{"formula": "a Ge dangling bond (backed by two Si and one Ge) near the interface of SiO2 on relaxed Si0.25Ge0.75(001)", "case": "0.9 Å into the Si0.25Ge0.75 from interface 1, total charge 0, reaction: Ge-H → H in one of that atom's back bonds", "xc": "RPBE + transition-state theory with a kT/h prefactor", "remark": "one path at one site in one model; the products have a lower arrangement; the same calculation in HSE06 missed its lab check", "log10 of the zero-point-corrected reverse rate per second (at 125 °C)": 10.1, "log10 of the zero-point-corrected reverse rate per second (at 400 °C)": 11.5}
{"formula": "•Si≡O_3 centre near the Si(001)/SiO2 interface (model 3)", "case": "3.6 Å into the amorphous SiO2 from interface 2, total charge 0, reaction: Si• + H2S → Si-SH + H", "xc": "LC-ωPBE + transition-state theory with a kT/h prefactor", "remark": "one path at one site in one model; not checked against measurements", "log10 of the zero-point-corrected reverse rate per second (at 125 °C)": 9.3, "log10 of the zero-point-corrected reverse rate per second (at 400 °C)": 11.0}
{"formula": "oxygen vacancy near the a-SiO2/a-InGaZnO4 interface", "case": "0.8 Å into the amorphous InGaZnO4 from interface 1, total charge +2, reaction: among the atoms of H in the O vacancy + H on a nearby anion, a step that breaks Zn-O, Zn-O, O-H and Si-H and forms Ga-O, Zn-O, Zn-O, O-H and Si-H", "xc": "HSE06 + transition-state theory with a kT/h prefactor", "remark": "one path at one site in one model; a more direct path may be much lower; may include a change elsewhere in the stack; only one step of a longer route, starting from an intermediate; not checked against measurements", "log10 of the zero-point-corrected reverse rate per second (at 125 °C)": 2.9, "log10 of the zero-point-corrected reverse rate per second (at 400 °C)": 7.2}
{"formula": "regular Ge-Ge bonding site near the interface of Ge(001) with GeO2", "case": "1.1 Å into the Ge from interface 1, total charge 0, reaction: Ge-Ge + HCl → Ge-Cl + H-Ge", "xc": "r²SCAN+rVV10 + transition-state theory with a kT/h prefactor", "remark": "one path at one site in one model; may include a change elsewhere in the stack; an end point may not be fully relaxed; the path dips below its end; not checked against measurements", "log10 of the zero-point-corrected reverse rate per second (at 125 °C)": 7.2, "log10 of the zero-point-corrected reverse rate per second (at 400 °C)": 9.8}
{"formula": "V_N near the Al2O3/GaN(0001) interface", "case": "6.1 Å into the GaN from interface 2, the N face, (000-1), of GaN against Al2O3, total charge +2, reaction: H in the N vacancy → the vacancy + H on a nearby anion", "xc": "r²SCAN + transition-state theory with a kT/h prefactor", "remark": "one path at one site in one model; the products have a lower arrangement; not checked against measurements", "log10 of the zero-point-corrected reverse rate per second (at 125 °C)": 3.8, "log10 of the zero-point-corrected reverse rate per second (at 400 °C)": 7.7}
{"formula": "silicon dangling bond with one oxygen and two silicon neighbors close to the interface of a HfO2/SiO2 bilayer on Si(001) (model 2)", "case": "0.5 Å into the Si from interface 1, the upper (001) face of Si against SiO2, total charge -1, reaction: Si-H + H in a bond of the channel → bare Si + H2", "xc": "r²SCAN + transition-state theory with a kT/h prefactor", "remark": "one path at one site in one model; the bonds that change differ from those named; an end point may not be fully relaxed; the products have a lower arrangement; the same calculation in HSE06 missed its lab check", "log10 of the zero-point-corrected reverse rate per second (at 125 °C)": 1.4, "log10 of the zero-point-corrected reverse rate per second (at 400 °C)": 6.3}
{"formula": "vacant O site near the junction of HfO2 with the (001) surface of Ge", "case": "1.2 Å into the amorphous HfO2 from interface 1, the upper (001) face of Ge against HfO2, total charge +1, reaction: H in the O vacancy → the vacancy + H on a nearby anion", "xc": "HISS + transition-state theory with a kT/h prefactor", "remark": "one path at one site in one model; the products have a lower arrangement; not checked against measurements", "log10 of the zero-point-corrected reverse rate per second (at 125 °C)": 7.6, "log10 of the zero-point-corrected reverse rate per second (at 400 °C)": 10.0}
{"formula": "Si dangling bond (three O back-bonds) near the interface of nitrided SiO2 on Si0.75Ge0.25(110), the Si0.75Ge0.25 being strained to Si", "case": "6.1 Å into the amorphous SiO2 from interface 1, total charge 0, reaction: Si• + HF → Si-F + H", "xc": "HISS + transition-state theory with a kT/h prefactor", "remark": "one path at one site in one model; the released atom ends up bonded, not free; not checked against measurements", "log10 of the zero-point-corrected reverse rate per second (at 125 °C)": -21.4, "log10 of the zero-point-corrected reverse rate per second (at 400 °C)": -7.2}
{"formula": "single oxygen vacancy near the interface between (100)-oriented orthorhombic Hf0.5Zr0.5O2 and the amorphous Al2O3 beneath it", "case": "2.3 Å into the amorphous Al2O3 from interface 1, total charge +1, reaction: H in the O vacancy → the vacancy + H on a nearby anion", "xc": "HISS + transition-state theory with a kT/h prefactor", "remark": "one path at one site in one model; the products have a lower arrangement; not checked against measurements", "log10 of the zero-point-corrected reverse rate per second (at 125 °C)": 1.3, "log10 of the zero-point-corrected reverse rate per second (at 400 °C)": 6.3}
{"formula": "oxygen vacancy close to the interface between amorphous SiO2 and (-201) β-Ga2O3", "case": "5.1 Å into the amorphous SiO2 from interface 1, total charge +1, reaction: Si-H-Si → Si-Si + H on a nearby anion", "xc": "r²SCAN + transition-state theory with a kT/h prefactor", "remark": "one path at one site in one model; the products have a lower arrangement; not checked against measurements", "log10 of the zero-point-corrected reverse rate per second (at 125 °C)": -5.5, "log10 of the zero-point-corrected reverse rate per second (at 400 °C)": 2.3}
{"formula": "a Ge dangling bond (backed by three Ge) near the interface of SiO2 on Ge(001)", "case": "1.1 Å into the Ge from interface 2, total charge 0, reaction: Ge-H → bare Ge + H in a nearby bond", "xc": "HISS + transition-state theory with a kT/h prefactor", "remark": "one path at one site in one model; the products have a lower arrangement; not checked against measurements", "log10 of the zero-point-corrected reverse rate per second (at 125 °C)": 4.7, "log10 of the zero-point-corrected reverse rate per second (at 400 °C)": 8.3}